compound; symmetry; method; remark; enthalpy of formation [eV atom⁻¹]
W2CaBa3O6F8; P1, triclinic; DFT (LDA); doubtful: it includes the strain energy of another functional's geometry; -3.7
PbSnGe4Si10; Amm2, orthorhombic; SevenNet-0 (machine-learned potential); -; 0.1
Pd6La2B; P-3m1, trigonal; r²SCAN+SOC; doubtful: it includes the strain energy of another functional's geometry; -0.7
MgCdZn3Te5; R3m; DFT-r2SCAN; -; -0.6
Fe2Nb2Sc2Si3Ge; Cm, monoclinic; DFT-HSE06; doubtful: it includes the strain energy of another functional's geometry; -0.4
NiCoSrP2; I-4m2, tetragonal; DFT-HSE06; doubtful: it includes the strain energy of another functional's geometry; -0.8
GaInTi4; C2/m, monoclinic; SevenNet-0 (machine-learned potential); doubtful: it relaxed to a cell whose proportions differ from the given one's by over 8%; -0.3
CrRuO4; Cmmm, orthorhombic; DFT-r2SCAN; -; -1.6
CuRh5; P4/mmm, tetragonal; PET-OMAD-S (machine-learned potential); -; 0.0
BiSb7P6Se2; Cm, monoclinic; DFT-PBEsol; -; 0.0
AgPt; Pmmn, orthorhombic; PET-OMAD-S (machine-learned potential); -; 0.0
ZnHgSe2; I-42d, tetragonal; DFT (LDA); doubtful: it includes the strain energy of another functional's geometry; -0.4
W2Ca3BaO6F8; P1, triclinic; DFT (LDA); doubtful: it includes the strain energy of another functional's geometry; -3.6
Ru4Co4NiRh3; Fmm2; MACE-MPA-0 (machine-learned potential); -; 0.1
ScY4S4; I4/m, tetragonal; DFT-HSE06; doubtful: it includes the strain energy of another functional's geometry; -1.9
Sn3Si4C3; Cm; DFT-PBEsol; -; 0.3